Computed values

Q: What does r²SCAN+rVV10 give for polar orthorhombic (Pca21) HfO2 with Sm on 6.25% of the cation sites and compensating vacancies on 1.56% of the O sites (stress-free, one quasi-random Hf30Sm2O63 cell)?
A: The mean static permittivity (at fixed strain) is 21.4, the static permittivity along the long axis a (at fixed strain) is 19.0, the static permittivity along b (at fixed strain) is 22.7 and the static permittivity along the polar axis c (at fixed strain) is 22.6.

Task: estimate the HSE06 on r²SCAN geometries result for an O atom (neighbours Ga at 1.90 Å (which has 4 O), Zn at 1.92 Å (4 O), Zn at 1.96 Å (4 O), In at 2.62 Å (5 O); 2.5 Å from the defect) at interstitial H (charge -1; as H on metal; nearest metals Zn at 1.7 Å, Ga at 1.7 Å, Zn at 2.7 Å, Ga at 3.2 Å and Ga at 3.2 Å) in non-crystalline InGaZnO₄ (remark: such values missed their lab check; a learned potential made the glass; usually not the lowest form at this charge; the sign means little, as η is near 1).
Answer: quadrupole coupling C_Q of ¹⁷O -2.77 MHz and field-gradient asymmetry η 0.99

Task: estimate the r²SCAN+rVV10 on rescaled r²SCAN geometries result for C trapped at a vacancy in Nb (space group Im-3m) (C next to 6 Nb) (remark: not checked against measurements).
Answer: binding energy of interstitial C to the vacancy (positive if they attract, without zero-point energy) 0.42 eV and binding energy of interstitial C to the vacancy (positive if they attract, with zero-point energy from r2SCAN) 0.42 eV

Task: estimate the CCSD(T)//ωB97X-D3(BJ) result for the gas-phase ion-pair formation e⁻ + IrMeCl3 → IrMeCl2⁺ + Cl⁻ + e⁻ (remark: not checked against measurements; a ground state's spin is unsure).
Answer: thermochemical threshold energy at 0 K 8.15 eV

Task: estimate the optB88-vdW//rev-vdW-DF2 result for the SiH₂N(C(CH₃)(NCH₃))(CH₃) adsorbate on the Ru(101̄1) slab (remark: the same calculation in rev-vdW-DF2 missed its lab check; some starts fell apart, so it may be short-lived).
Answer: formation energy (against CH4(g), NH3(g), SiH4(g) and H2(g)) 0.46 eV

Task: estimate the optB88-vdW//rev-vdW-DF2 result for Pt₅P₂ (space group C2/c) (remark: not checked against measurements).
Answer: harmonic enthalpy of formation at 298 K (from solid Pt and black phosphorus) -0.360 eV/atom

Task: estimate the ωB97M-V//ωB97X-D3(BJ) result for the gas-phase dissociative ionization e⁻ + MnMe(CO)2 → Mn(CO)2⁺ + CH3 + 2 e⁻ (remark: not checked against measurements).
Answer: thermochemical threshold energy at 0 K 8.61 eV

Task: estimate the a collision-limit estimate on CCSD(T)//PBE0-D3(BJ) result for the gas-phase reaction Ti(NH2)4 → Ti(NH2)3 + NH2 (remark: not checked against measurements).
Answer: log10 of an upper bound on the high-pressure rate constant in s⁻¹ (200 °C) -21.7, log10 of an upper bound on the high-pressure rate constant in s⁻¹ (300 °C) -14.8 and log10 of an upper bound on the high-pressure rate constant in s⁻¹ (400 °C) -9.9

Q: What does rev-vdW-DF2 give for S in place of one Cu atom 1.0 Å below the Al-terminated θ-CuAl2(001) surface (S relaxes off the site) (remark: this method missed its lab check on pure metals)?
A: The substitution energy (S taken from gaseous H2S minus H2, Cu returned to solid Cu) is -1.11 eV.

Task: estimate the transition-state theory with Eckart tunneling on PW6B95-D3(BJ)//ωB97X-D3(BJ) result for the gas-phase reaction AlF₃ + H₂O₂ → Al(OOH)F₂ + HF (remark: the same calculation in ωB97M-V missed its lab check on rates; overstated, as the saddle lies below the reactants; the pair may be trapped as a complex).
Answer: log10 of the rate constant in cm³ molecule⁻¹ s⁻¹ (100 °C, high-pressure limit) -13.7, log10 of the rate constant in cm³ molecule⁻¹ s⁻¹ (200 °C, high-pressure limit) -13.5, log10 of the rate constant in cm³ molecule⁻¹ s⁻¹ (300 °C, high-pressure limit) -13.4 and log10 of the rate constant in cm³ molecule⁻¹ s⁻¹ (400 °C, high-pressure limit) -13.3

Task: estimate the ωB97X-D3(BJ) result for gaseous WH4⁻ (quartet, anion of: tungsten tetrahydride).
Answer: Hirshfeld charge on the W atom -0.14 e, Hirshfeld charge on each H atom -0.22 e, Hirshfeld spin population on the W atom 2.81 and Hirshfeld spin population on each H atom 0.05

Task: estimate the transition-state theory on r²SCAN+rVV10 result for the reaction O-H* + Zr(NMe2)4 → O-Zr(NMe2)3* + HNMe2 (Zr(NMe2)4 = tetrakis(dimethylamido)zirconium) on TiN(111) ending in a complete oxygen layer at the would-be nitrogen sites, with every third O atom bonded to H (surface cell area 0.93 nm², p = 10 Pa) (remark: this method missed its lab check on sticking probabilities; a lower, reacted state exists; from a constrained structure, not a true saddle; with estimated vibrations).
Answer: log10 of the net rate per site in s⁻¹, ignoring competing reactions (150 °C) 4.2, log10 of the net rate per site in s⁻¹, ignoring competing reactions (250 °C) 4.1, log10 of the net rate per site in s⁻¹, ignoring competing reactions (350 °C) 4.1 and log10 of the net rate per site in s⁻¹, ignoring competing reactions (450 °C) 4.1

Task: estimate the optB88-vdW//rev-vdW-DF2 result for AlCl-covered Al/Co-terminated CoAl(110) (simulation cell of 0.91 nm² in the surface plane) (remark: not checked against measurements).
Answer: mean adsorption energy per adsorbate (negative if bound) (1.1 per nm²) -2.92 eV, mean adsorption energy per adsorbate (negative if bound) (6.6 per nm²) -3.02 eV, mean adsorption energy per adsorbate (negative if bound) (7.7 per nm²) -3.01 eV, mean adsorption energy per adsorbate (negative if bound) (8.8 per nm²) -2.90 eV and mean adsorption energy per adsorbate (negative if bound) (9.9 per nm²) -2.63 eV

Q: What does PBE0-D3(BJ)//ωB97X-D3(BJ) give for the gas-phase dissociation Ti(NHMe)(OMe)3 → Ti(NHMe)(OMe)2 + OCH3 (remark: not checked against measurements)?
A: The bond dissociation energy at 0 K is 3.89 eV.

When Ag (Fm-3m) is measured, the mean surface energy is 1.14 J/m² (crystal-vapor).
Task: estimate the RPBE on rescaled PBEsol geometries result for the (111) surface of Ag (space group Fm-3m) (unreconstructed) (remark: not checked against measurements).
Answer: surface energy 0.56 J/m2

Task: estimate the r²SCAN+rVV10 result for a freestanding GaN thin film with (112̄0) orientation and 10 cation layers derived from the wurtzite structure (P63mc) (lattice relaxed parallel to the surface, original as-cut areas, both faces bare) (remark: not checked against measurements; the k-mesh can miss a band edge).
Answer: ionisation energy (mean of both faces) 6.11 eV, electron affinity (mean of both faces) 3.95 eV and calculated band gap (counting any surface states) 2.16 eV